DFT results

Task: estimate the HISS result for V4MoAl intermetallic [#123] (at 2 GPa).
Answer: lowest zone-center optical phonon frequency (negative if imaginary) 62.05 cm-1

Task: estimate the WC result for TaNi2Al [Fm-3m] (+1% biaxial strain in the (001) plane).
Answer: lowest zone-center optical phonon frequency (negative if imaginary) 115.0 cm-1

Q: What does PET-OMat-S (machine-learned potential) give for Hg2ZnSe2Te [I-4m2]?
A: The lowest zone-center optical phonon frequency (negative if imaginary) is 18.21 cm-1.

Q: What does r2SCAN meta-GGA give for Mg3BN3 [#176]?
A: The lowest zone-center optical phonon frequency (negative if imaginary) is 238.2 cm-1, the directionally averaged lattice thermal conductivity κL at 300 K is 14.52 W/m-K, the phonon thermal conductivity κph in the plane normal to c at 300 K is 14.56 W/m-K, the lattice thermal conductivity κL along c at 300 K is 14.44 W/m-K and the mean phonon thermal conductivity κph at 300 K, excluding phonon-isotope scattering is 14.96 W/m-K.

Task: estimate the r2SCAN meta-GGA result for Zn4Al intermetallic [#12].
Answer: lowest zone-center optical phonon frequency (negative if imaginary) 96.13 cm-1

Task: estimate the DFT-LDA result for Ruddlesden-Popper Ba2SnO4 [I4/mmm].
Answer: lowest zone-center optical phonon frequency (negative if imaginary) 94.94 cm-1

Q: What does HSE06 hybrid DFT give for chalcopyrite CuGaTe2 [I-42d] (+2% uniaxial strain along [100])?
A: The lowest zone-center optical phonon frequency (negative if imaginary) is 57.70 cm-1.

Q: What does r2SCAN meta-GGA give for the magnesium mercury telluride MgHg6Te7 [#160] (+1.6% uniaxial strain along [0001])?
A: The lowest zone-center optical phonon frequency (negative if imaginary) is 13.16 cm-1.

Q: What does r2SCAN meta-GGA give for the lanthanum cobalt germanide La2CoGe [#160]?
A: The lowest zone-center optical phonon frequency (negative if imaginary) is 76.81 cm-1.

Task: estimate the HSE06 hybrid DFT result for the titanium telluride TiTe2 [#227].
Answer: lowest zone-center optical phonon frequency (negative if imaginary) 71.25 cm-1

Q: What does HSE06 hybrid DFT give for Ir2PdGa [P4/mmm] (on the lattice of Ir2NiGa)?
A: The lowest zone-center optical phonon frequency (negative if imaginary) is 64.11 cm-1.

Task: estimate the r2SCAN meta-GGA result for the strontium silver telluride SrAg2Te2 [#139].
Answer: lowest zone-center optical phonon frequency (negative if imaginary) 52.06 cm-1

Q: What does DFT (PBEsol) give for Ir2YGeP [#107]?
A: The lowest zone-center optical phonon frequency (negative if imaginary) is 86.18 cm-1, the basal-plane resistivity due to electron-phonon scattering at 300 K is 33.25 μΩ·cm, the e-ph resistivity at 300 K (I ∥ c) is 13.17 μΩ·cm, the electron-phonon mass enhancement parameter λ is 0.387 and the electronic mean free path ℓ at 300 K is 8.055 nm.

Q: What does SevenNet-0 (machine-learned potential) give for the sodium zinc oxide Na2ZnO2 [#166] (remark: doubtful: it relaxed to a cell whose proportions differ from the given one's by over 8%)?
A: The lowest zone-center optical phonon frequency (negative if imaginary) is 80.97 cm-1.

Task: estimate the PET-MAD-S 1.6 (machine-learned potential) result for Cu8SF6 [#148].
Answer: lowest zone-center optical phonon frequency (negative if imaginary) 56.05 cm-1

Q: What does PET-OMAD-S (machine-learned potential) give for the lanthanum cadmium silicide La2CdSi2 [#71]?
A: The lowest zone-center optical phonon frequency (negative if imaginary) is 70.02 cm-1.

Task: estimate the r2SCAN meta-GGA result for TiFeIrZn intermetallic [#216] (remark: doubtful: the result may have an error that comes from the set-up or the analysis).
Answer: lowest zone-center optical phonon frequency (negative if imaginary) -267.0 cm-1

Q: What does r2SCAN+D3(BJ) give for Zr3S3SeTe2 [#8] (+3% biaxial strain in the (001) plane, other dimensions held)?
A: The lowest zone-center optical phonon frequency (negative if imaginary) is 41.19 cm-1.

Q: What does HSEsol give for ZrAl2 intermetallic [#191] (-4.5% uniaxial strain along [1-100])?
A: The lowest zone-center optical phonon frequency (negative if imaginary) is 134.8 cm-1.

Task: estimate the N12 result for the potassium niobium fluoride KNbF6 [#225].
Answer: lowest zone-center optical phonon frequency (negative if imaginary) 31.50 cm-1

Q: What does MEAM (force field) give for fct PtCo (-2% uniaxial strain along [001])?
A: The lowest zone-center optical phonon frequency (negative if imaginary) is 182.8 cm-1.

Task: estimate the optB88-vdW result for the titanium sulfide Ti2S [#194].
Answer: lowest zone-center optical phonon frequency (negative if imaginary) 118.8 cm-1

Task: estimate the PET-OMat-S (machine-learned potential) result for SnCa8GeP2 [#139].
Answer: lowest zone-center optical phonon frequency (negative if imaginary) 66.36 cm-1

Task: estimate the r2SCAN meta-GGA result for the strontium cobalt fluoride SrCoF6 [#166] (+1.5% uniaxial strain along [1-100]).
Answer: lowest zone-center optical phonon frequency (negative if imaginary) -42.61 cm-1